compound & space group & case & method & remark & result \\
\hline
Sb2Te3 & - & recoiling Sb atom, tetradymite structure, bonded to 6 Te, 140-atom cell at 0 K, at r2SCAN+rVV10's lattice, kicked along [-0.84 1 -0.16 -0.28], 14° from pointing at a bonded neighbour, on a line that passes 0.8 Å from the Te atom 3.1 Å ahead, one trajectory after a recoil of 10.9 eV & PBEsol on r2SCAN geometries & not checked against measurements & energy stored in the relaxed damage 0.99 eV \\
HfO2 & - & primary knock-on oxygen atom, monoclinic baddeleyite structure with a < b < c and β = 99°, knocked-on atom with 3 bonded Hf neighbours, 192-atom cell, 0 K, initial velocity along [0.28 -0.91 -1], 45° from aiming at a bonded neighbour, path missing the O atom 2.5 Å ahead by 0.3 Å, single trajectory after a 39.1 eV recoil & HSE06 on r2SCAN geometries & not checked against measurements & energy stored in the relaxed damage 5.21 eV \\
SiC & P63mc & recoiling C atom, 4H polytype, on one of the polytype's inequivalent sites, bonded to 4 Si, 192-atom cell at 0 K, kicked along [0.45 0.55 -1 0.12], 26° from pointing at a bonded neighbour, on a line that passes 0.8 Å from the C atom 3.0 Å ahead & r2SCAN molecular dynamics & not checked against measurements & energy stored in the relaxed damage (after a recoil of 51.4 eV) 9.23 eV \\
MoS2 & - & primary knock-on sulfur atom, 2H structure, 3-fold Mo coordination, 150 atoms per simulation cell, 0 K, r2SCAN+rVV10 lattice, initial velocity ≈3° from [10-10] and 65° from one of the atom's outgoing bond vectors, along a line missing the Mo 3.7 Å ahead by 1.4 Å, single 15.7 eV recoil event & HSE06 on r2SCAN geometries & not checked against measurements & energy stored in the relaxed damage 6.06 eV \\
InP & F-43m & recoiling In atom, bonded to 4 P, 144-atom cell at 0 K, kicked along [0.34 0.92 -1], 49° from pointing at a bonded neighbour, on a line that passes 1.0 Å from the In atom 4.0 Å ahead & r2SCAN molecular dynamics & not checked against measurements & energy stored in the relaxed damage (after a recoil of 14.3 eV) 5.48 eV \\
AlAs & F-43m & primary knock-on arsenic atom, 4 Al nearest neighbours, 144-atom supercell at 0 K, initial velocity ~3° from [111] and 68° from the vector to one of those neighbours, aimed to miss the Al atom 4.2 Å ahead by 2.1 Å & r2SCAN molecular dynamics & not checked against measurements & energy stored in the relaxed damage (after a recoil of 14.3 eV) 5.15 eV; energy stored in the relaxed damage (after a recoil of 17.2 eV) 7.83 eV \\
GaP & F-43m & primary knock-on gallium atom, PKA coordinated by 4 P, 144-atom supercell, 0 K, recoil direction [-1 0.15 0.55], 46° from the direction to a bonded neighbor, impact parameter 1.1 Å with the P atom 4.4 Å ahead, single trajectory, PKA energy 27.1 eV & r2SCAN meta-GGA & not checked against measurements; may depend on the cell's size, as an interstitial ended nearer an image of its vacancy; run without spin, though a magnetic state lies lower & energy stored in the relaxed damage 7.47 eV \\
InGaZnO4 & - & recoiling O atom, layered, Ga/Zn-ordered structure, axes b < a < c, bonded to 3 In and 1 Zn, 182-atom cell at 0 K, kicked about 3° off [001], 60° from pointing at a bonded neighbour, on a line that passes 1.7 Å from the Zn atom 4.1 Å ahead, one trajectory after a recoil of 14.3 eV & r2SCAN meta-GGA & not checked against measurements & energy stored in the relaxed damage 5.98 eV \\
ordered In0.5Ga0.5As & - & primary knock-on gallium atom, CuAu ordering of the zinc blende lattice, 4-fold coordinated by As, 144-atom cell, 0 K, [0.79 -1 -0.08] recoil 30° away from the closest bond, line 0.6 Å from the Ga atom 4.1 Å ahead, one 13.1 eV event & HSE06 on r2SCAN geometries & not checked against measurements & energy stored in the relaxed damage 4.89 eV \\
BN & - & primary knock-on boron atom, hexagonal BN structure, atom with 3 N neighbours, 192 atoms at 0 K, lattice from r2SCAN+rVV10, recoil direction [-0.54 -0.46 1 0.4] (43° from a bond), passing 0.8 Å from the B atom 5.0 Å along the path, one run with a 32.6 eV recoil & HSE06 on r2SCAN geometries & not checked against measurements; run without spin, though a magnetic state lies lower & energy stored in the relaxed damage 15.19 eV \\
GaSb & F-43m & recoiling Ga atom, bonded to 4 Sb, 144-atom cell at 0 K, kicked about 3° off [110], 38° from pointing at a bonded neighbour, on a line that passes 0.2 Å from the Ga atom 4.3 Å ahead, one trajectory after a recoil of 8.29 eV & r2SCAN meta-GGA & not checked against measurements & energy stored in the relaxed damage 4.07 eV \\